Computed values

Q: What does r2SCAN with semicore states give for an O atom (bonded to 1 In, 1 Ga and 2 Zn at 1.87 to 2.24 Å) in amorphous InGaZnO4 of low density (5.24 g/cm³) (defect-free, quenched sample 8) (remark: such values missed their lab check; a learned potential made the glass)?
A: The C_Q(¹⁷O) is -2.53 MHz.

Q: What does r²SCAN give for an O atom (bonded to 2 In and 1 Ga; 3.01 Å from the defect) at an O vacancy (charge +2; the missing O was bonded to 3 In and 1 Ga; nearest metals In at 2.4 Å, In at 2.4 Å, In at 2.7 Å, Ga at 3.0 Å and Ga at 3.5 Å) in In-Ga-O in the amorphous phase (In:Ga at. ratio 3:1) (remark: such values missed their lab check; a learned potential made the glass; includes a lasting rearrangement of the glass)?
A: The C_Q(¹⁷O) is 5.19 MHz and the η_Q is 0.72.

Q: What does HSE06 on r2SCAN geometries give for an O atom (bonded to 4 In at 2.07 to 2.28 Å) in In-Ga-O in the amorphous phase (In:Ga at. ratio 2:1) (pristine, quenched model 2) (remark: such values missed their lab check; a learned potential made the glass)?
A: The C_Q(¹⁷O) is -1.95 MHz.

Q: What does LAK on r2SCAN geometries give for an O atom (bonded to 3 In and 1 Zn; 3.38 Å from the defect) (the higher in coupling of 2 such) at interstitial H (charge +1; as a hydroxyl; nearest metals In at 2.3 Å, In at 2.6 Å, Zn at 2.6 Å, In at 2.6 Å and In at 2.8 Å) in a-InGaZnO (In:Ga:Zn = 4:1:1) (remark: such values missed their lab check; a learned potential made the glass)?
A: The C_Q(¹⁷O) is -1.42 MHz.